We ran r2SCAN on Heusler Fe2TiSi (600 K) and found that its cubic anharmonic force as a percentage of the harmonic force at classical thermal displacements is 13, its four-phonon percentage of the total scattering rate of heat-carrying phonons is 16 and its percent of lattice heat conduction due to interband phonon tunneling is 1.
We ran r2SCAN on orthorhombic Ba2SiO4 (Pnma) (300 K) and found that its cubic anharmonic force as a percentage of the harmonic force at classical thermal displacements is 16, its four-phonon percentage of the total scattering rate of heat-carrying phonons is 20 and its percent of lattice heat conduction due to interband phonon tunneling is 28.
When sulvanite-type Cu3VTe4 (300 K) is calculated with r2SCAN+rVV10, the cubic anharmonic force as a percentage of the harmonic force at classical thermal displacements is 20, the four-phonon percentage of the total scattering rate of heat-carrying phonons is 12 and the percent of lattice heat conduction due to interband phonon tunneling is 1.
We ran r2SCAN on monoclinic In6S7 (P21/m) (300 K) and found that its cubic anharmonic force as a percentage of the harmonic force at classical thermal displacements is 19, its four-phonon percentage of the total scattering rate of heat-carrying phonons is 17 and its percent of lattice heat conduction due to interband phonon tunneling is 41.